Q: What does PET-OMat-S (machine-learned potential) give for monoclinic hafnium zirconium zinc nitride (HfZr3Zn2N2) in Cm, no. 8?
A: The v_t (polycrystal) is 3.064 km/s and the Debye temperature derived from elastic moduli is 400.8 K.

Task: estimate the Stillinger-Weber (force field) result for monoclinic Zn5S3Te2 in C2, no. 5 (remark: without LO-TO splitting).
Answer: highest optical phonon frequency at Γ 439 cm⁻¹

Task: estimate the r2SCAN meta-GGA result for rhombohedral lutetium scandium selenide (LuScSe2) in R3m, no. 160 (remark: doubtful).
Answer: phonon contribution to the basal-plane electrical resistivity at 300 K 47.77 uOhm cm, phonon-limited resistivity along the c axis at 300 K 77.28 uOhm cm, dimensionless electron–phonon coupling λ_el-ph 0.190 and electron MFP at 300 K 8.620 nm

Q: What does HSE06 hybrid DFT give for Rb2Au2HfS4 in C222 (on the lattice of Rb2Ag2HfS4) (remark: without LO-TO splitting)?
A: The highest optical phonon frequency at Γ is 364 cm⁻¹.

Task: estimate the PET-OMat-S+D3(BJ) (machine-learned potential) result for MgHgTe2 in P-4m2 (-1% biaxial strain in the (001) plane) (remark: without LO-TO splitting).
Answer: highest optical phonon frequency at Γ 258 cm⁻¹

Q: What does GGA-PBEsol give for orthorhombic Ba-Ca-Zn-Bi compound BaCaZnBi2 in Cmc21, no. 36 (+1.5% equibiaxial strain in (001), other strain components zero) (remark: without LO-TO splitting)?
A: The highest optical phonon frequency at Γ is 210 cm⁻¹.

Task: estimate the r2SCAN meta-GGA result for MgAg2SnS4 in P-42m.
Answer: lowest zone-center optical phonon frequency (negative if imaginary) 30.18 cm⁻¹

Task: estimate the r2SCAN meta-GGA result for monoclinic ScAl3GeO8 in Cm, no. 8.
Answer: average high-frequency dielectric constant 3.263 and n_∞ (orientational average) 1.806

Task: estimate the GGA-PBEsol result for ZnTl2Cl2 in I4/mmm.
Answer: average volume per atom 34 Å³/atom

Task: estimate the SevenNet-l3i5 (machine-learned potential) result for Rh2Co3Ni in C2/m (+1% uniaxial strain along [001]).
Answer: energy difference ΔE with respect to the unstrained lattice 0.493 meV atom⁻¹ and uniaxial stress (+ tensile, − compressive) 1.329 GPa

Q: What does PET-OMat-S (machine-learned potential) give for rhombohedral InAl4N2As3 in R3m, no. 160 (using the InAl4N2P3 cell parameters) (remark: without LO-TO splitting)?
A: The highest optical phonon frequency at Γ is 730 cm⁻¹.

Q: What does GGA-PBEsol give for monoclinic Al-Zn compound AlZn in Cm, no. 8?
A: The resistivity ρ at 300 K is 5 uOhm cm.

Task: estimate the HSE06 hybrid DFT result for hexagonal Ba-Ni-Ga compound BaNi3Ga2 in P6/mmm, no. 191.
Answer: elastic stiffness c33 166.7 GPa, elastic stiffness c44 46.80 GPa, Hill-averaged Poisson ratio 0.319, polycrystalline longitudinal sound velocity 4.380 km/s, v_t (polycrystal) 2.260 km/s and Debye temperature derived from elastic moduli 294.9 K

Q: What does r2SCAN meta-GGA give for rhombohedral Hg2Zn3SSe4 in R3m, no. 160?
A: The theoretical density is 6.375 g cm⁻³, the average nearest-neighbor distance is 2.457 Å, the lattice parameter a is 4.103 Å, the lattice parameter c is 50.67 Å and the average distance from the Hg site to its 4 nearest neighbors is 2.605 Å.

Task: estimate the OFR2 result for MgFeF6 in R-3.
Answer: mean density of states in a window of roughly ±0.2 eV centred on E_F 0.609 states/eV per atom, spin polarization ratio near the Fermi energy 100 % and largest local spin magnetic moment μ_spin 3.287 μ_B

Q: What does PET-OMat-S (machine-learned potential) give for trigonal Cu-In-Sn-Bi compound CuIn2SnBi in P3m1, no. 156?
A: The E_f is 0.1 eV per atom.